DFT results

Calculations on Rh2Ga5 (C2/c) with PBEsol yield a DOS within ~0.4 eV of E_F of 0.237 states/eV per atom, a G_VRH of 57.60 GPa, a Hill-averaged Young's modulus of 148.7 GPa, a Poisson's ratio (Voigt–Reuss–Hill average) of 0.290, a polycrystalline longitudinal sound velocity of 4.812 km s⁻¹ and an aggregate shear-wave velocity V_S of 2.615 km s⁻¹.
Calculations on Au_Pt in MoPtNi2 (Pnma) (sublattice concentration 1/8) with PBEsol yield a DOS within ~0.4 eV of E_F of 0.790 states/eV per atom.
With rev-vdW-DF2, we obtain for P substituting for S (site 2 of 6) in Hf5S6Te4 (P3m1) (1 in 18) (remark: doubtful: the average over energy may be far from the value at the Fermi level itself, and can even change the other way) a DOS within ~0.4 eV of E_F of 0.274 states/eV per atom.
Calculations on Rh3Co4 (I4/mmm) with BEEF-vdW yield a DOS within ~0.4 eV of E_F of 1.352 states/eV per atom, a spin polarization ratio near the Fermi energy of -23.91 % and a largest local magnetic moment (spin contribution) of 1.749 μ_B.
With r2SCAN, we obtain for Sb_Si in NbNi9Si2 (P4/mmm) (sublattice concentration 1/8) a DOS within ~0.4 eV of E_F of 0.534 states/eV per atom.
Calculations on La4P3F (Cmmm) with GAM yield a DOS within ~0.4 eV of E_F of 0.899 states/eV per atom.
With HSE03, we obtain for Ca2AgTeO6 (P1) a DOS within ~0.4 eV of E_F of 0.235 states/eV per atom.
Calculations on neutral Mo_Zr (site 2 of 2) in Zr3Nb2MoN6 (P-6m2) (periodic cell with 48 atoms) with HSE06 yield a DOS within ~0.4 eV of E_F of 0.307 states/eV per atom.
With PBEsol, we obtain for Ni substituting for Co (next to 8 Si) in VCo3Si5 (I-4m2) (1 in 12) a DOS within ~0.4 eV of E_F of 0.338 states/eV per atom.
With PBEsol, we obtain for Co2NiCuAl4 (P4mm) a DOS within ~0.4 eV of E_F of 0.416 states/eV per atom.
Calculations on Si4CGe3 (Pmm2) with TASK yield a DOS within ~0.4 eV of E_F of 0.038 states/eV per atom.
Calculations on As substituting for Bi in Au3Sn2Bi2 (C2/m) (12.5% As) with r2SCAN+rVV10 yield a DOS within ~0.4 eV of E_F of 0.377 states/eV per atom.
Calculations on neutral V_W (site 5 of 5) in W5CrN6 (P3m1) (periodic cell with 48 atoms) with SOGGA11 yield a DOS within ~0.4 eV of E_F of 0.606 states/eV per atom, a spin polarization ratio near the Fermi energy of 5.52 % and a largest local magnetic moment (spin contribution) of 1.527 μ_B.
With LDA, we obtain for Ag_Au (next to 6 Al and 3 Sc) in ScAuAl (P-62c) (sublattice concentration 1/12) (remark: doubtful: the cells may differ in a second way, such as a distortion that only some of them made, so their differences needn't come from the stated change) a DOS within ~0.4 eV of E_F of 0.388 states/eV per atom.
With HSE06, we obtain for neutral V_B (site 2 of 2) in Ta4B3Sn (P6_3/mmc) (periodic cell with 48 atoms) a DOS within ~0.4 eV of E_F of 0.234 states/eV per atom.
With r2SCAN, we obtain for Y substituting for Sc (site 3 of 3) in Sc5S6 (C2/m) (1 in 15) a DOS within ~0.4 eV of E_F of 0.393 states/eV per atom.
With N12-SX, we obtain for Ba3Al5 (P6_3/mmc) a DOS within ~0.4 eV of E_F of 0.340 states/eV per atom.
With r2SCAN, we obtain for Ga substituting for Zn (next to 4 Hf, 4 Y and 3 Zn) in Y2Hf3Zn2 (R3m) (1 in 8) a DOS within ~0.4 eV of E_F of 0.656 states/eV per atom.
Calculations on a neutral B interstitial in IrPdGe2 (Pmn21) (32-atom cell) with rev-vdW-DF2 yield a DOS within ~0.4 eV of E_F of 0.307 states/eV per atom.
Calculations on neutral Sc_Ba (site 1 of 2) in Ba3Sc2BiO9 (P-3m1) (periodic cell with 30 atoms) with vdW-DF3-opt1 yield a DOS within ~0.4 eV of E_F of 0.498 states/eV per atom.
Calculations on a neutral Pt vacancy in Ru3PtGa4 (R-3m) (32-atom cell) with HSE06 yield a DOS within ~0.4 eV of E_F of 0.249 states/eV per atom.
Calculations on Ga2B3N3As2 (Cm) with PBEsol yield a DOS within ~0.4 eV of E_F of 0.159 states/eV per atom.
Calculations on a neutral In vacancy in Hf2InC MAX phase (P63/mmc) (32-atom cell) with r2SCAN yield a DOS within ~0.4 eV of E_F of 0.352 states/eV per atom.
Calculations on neutral V_Zn in Ba4ZnAl (P4/mmm) (periodic cell with 24 atoms) with PBEsol yield a DOS within ~0.4 eV of E_F of 1.043 states/eV per atom.